Calculated properties

With r2SCAN meta-GGA, we obtain for PtCo₂CuAl₄ in R3̄m, no. 166 (cell parameters taken from NiCo₂CuAl₄) a mean distance to the nearest neighbour of 2.444 Å and a mean distance from the Pt site to its 8 nearest neighbours of 2.516 Å.
Calculations on ordered Zn₀.₂Hg₀.₈S₀.₈Se₀.₂ in P1, no. 1 (cell parameters taken from ZnCd₄S₄Se) with HSE06 hybrid DFT yield a mean distance to the nearest neighbour of 2.458 Å and a mean distance from the Hg site to its 4 nearest neighbours of 2.573 Å.
With r2SCAN meta-GGA, we obtain for Hf₂In₂C in R3̄m, no. 166 (biaxially strained by +3% in the (0001) plane, cell otherwise fixed) a mean distance to the nearest neighbour of 2.516 Å, a shortest distance from In to its first shell of neighbours of 2.827 Å and a longest distance from In to its first shell of neighbours of 3.430 Å.
With r2SCAN meta-GGA, we obtain for ordered Li₄Sn₀.₅Ge₀.₅O₄ in Amm2, no. 38 (shear strain of +4.5% between the [010] and [001] directions) a mean distance to the nearest neighbour of 1.879 Å, a shortest distance from Ge to its first shell of neighbours of 1.768 Å and a longest distance from Ge to its first shell of neighbours of 1.783 Å.
Calculations on L12 TiPd₃ (under uniaxial strain of -3.6% in the [111] direction, other dimensions fixed) with r2SCAN meta-GGA yield a mean distance to the nearest neighbour of 2.690 Å, a shortest distance from Ti to its first shell of neighbours of 2.690 Å and a longest distance from Ti to its first shell of neighbours of 2.756 Å.
Calculations on SrNiMnGe2 in I-4m2 (on the lattice of SrPdMnGe2) with DFT (PBEsol) yield a mean distance to the nearest neighbour of 2.613 Å and a mean distance from the Ni site to its 4 nearest neighbours of 2.431 Å.
With DFT (PBEsol), we obtain for Zn9Se8 in Fm-3m (on the lattice of Co9Se8) a mean distance to the nearest neighbour of 2.247 Å and a mean distance from the Zn site to its first shell of neighbours of 2.390 Å.
With r2SCAN meta-GGA, we obtain for Zn2PbSe4 in I-4 (on the lattice of Zn2SnSe4) a mean distance to the nearest neighbour of 2.481 Å and a mean distance from the Pb site to its 4 nearest neighbours of 2.644 Å.
Calculations on Fe₂As₂N₃Br₃ in P1, no. 1 (cell parameters taken from Fe₂P₂N₃Br₃) with rVV10 yield a mean distance to the nearest neighbour of 2.089 Å and a mean distance from the As site to its 3 nearest neighbours of 2.180 Å.
Calculations on In₂Bi₃Sb in P6̄m2, no. 187 (under uniaxial strain of -4.5% in the [0001] direction, other dimensions fixed) with r2SCAN meta-GGA (remark: doubtful: the k-mesh, or the interpolation on it, may be too coarse) yield a mean distance to the nearest neighbour of 3.097 Å, a shortest distance from Bi to its first shell of neighbours of 3.106 Å and a longest distance from Bi to its first shell of neighbours of 3.645 Å.
With r2SCAN meta-GGA, we obtain for In2AgAu3Sn3 in P3m1 (+6.75% shear strain between [11-20] and [0001]) a mean distance to the nearest neighbour of 2.807 Å, a shortest distance from In to its first shell of neighbours of 2.766 Å and a longest distance from In to its first shell of neighbours of 2.925 Å.
With HSE06 hybrid DFT, we obtain for InSiO₃ in P3̄1m, no. 162 (under uniaxial strain of -3% in the [11̄00] direction, other dimensions fixed) a mean distance to the nearest neighbour of 1.746 Å, a shortest distance from In to its first shell of neighbours of 2.129 Å and a longest distance from In to its first shell of neighbours of 2.159 Å.
With r2SCAN meta-GGA, we obtain for La3RuGa in Fmmm (+3% shear strain between [001] and [100]) a mean distance to the nearest neighbour of 2.892 Å, a shortest distance from Ru to its first shell of neighbours of 2.969 Å and a longest distance from Ru to its first shell of neighbours of 3.378 Å.
With r2SCAN meta-GGA, we obtain for an isolated sheet of YTeCl a mean distance to the nearest neighbour of 2.904 Å, a height between the outermost atoms of 3.204 Å, a lattice constant a of 4.222 Å and a mean distance from the Y site to its 6 nearest neighbours of 2.917 Å.
With DFT (PBEsol), we obtain for UOsGa₅ in P4/mmm, no. 123 (biaxially strained by +3% in the (100) plane, cell otherwise fixed) a mean distance to the nearest neighbour of 2.689 Å, a shortest distance from Ga to its first shell of neighbours of 2.551 Å and a longest distance from Ga to its first shell of neighbours of 3.105 Å.
With r2SCAN meta-GGA, we obtain for Al₄B₃P₇ in Imm2, no. 44 (cell parameters taken from Al₄B₃As₇) a mean distance to the nearest neighbour of 2.204 Å and a mean distance from the P site to its first shell of neighbours of 2.241 Å.